{"formula": "AlMgLiSi3As6", "sg": "P2_1", "case": "start: r²SCAN", "xc": "GW (G0W0@r²SCAN)", "calculated bandgap [eV]": 1.99}
{"formula": "MnNbSb", "sg": "P4/nmm", "xc": "r²SCAN", "cell volume per atom [Å3/atom]": 19.9}
{"formula": "SnLaAsO", "sg": "P-3m1", "xc": "r²SCAN+rVV10", "compression modulus [GPa]": 67}
{"formula": "ScCu2NaSi2Se6", "sg": "C2", "xc": "r²SCAN+rVV10", "E_form [eV atom⁻¹]": -0.82}
{"formula": "SrCu2O2", "sg": "Immm", "case": "(101) surface", "xc": "r²SCAN", "E_surf [J/m²]": 0.42}
{"formula": "Sr2ScGaSe5", "sg": "Cmc21", "xc": "HSE06", "cell volume per atom [Å3/atom]": 26.1}
{"formula": "Ga2Cu9Pt2IrNi2", "sg": "P2/m", "xc": "r²SCAN+rVV10", "net magnetic moment μ [Bohr magnetons per atom]": 0.00}
{"formula": "Ta2TiS6", "sg": "P6_3/mcm", "xc": "r²SCAN", "compression modulus [GPa]": 37}
{"formula": "Sn2Al2Ca3SiO12", "sg": "I4_1/acd", "case": "non-spin-polarized", "xc": "r²SCAN", "cell volume per atom [Å3/atom]": 11.8}
{"formula": "LiMg3InTeSe4", "sg": "P1", "xc": "HSE06", "calculated smallest direct gap [eV]": 2.98}
{"formula": "Sc15K7S18", "sg": "R-3", "xc": "r²SCAN+rVV10", "ρ [g/cm^3]": 2.49, "ΔE vs. competing phases [meV/atom]": 59, "crystal binding energy relative to isolated atoms [eV atom⁻¹]": 4.98, "electronic DOS g(E_F) [per eV per atom]": 0.47}
{"formula": "Al8Mg4CsP3Te12", "sg": "I-4", "xc": "r²SCAN", "E_form [eV atom⁻¹]": -0.77}